Calculated properties

[r2SCAN with semicore states] non-crystalline InGaZnO4, O atom (bonded to 1 In and 2 Ga at 1.86 to 2.16 Å), pristine, quenched model 3 (remark: such values missed their lab check; a learned potential made the glass): quadrupole coupling C_Q of ¹⁷O = 5.50 MHz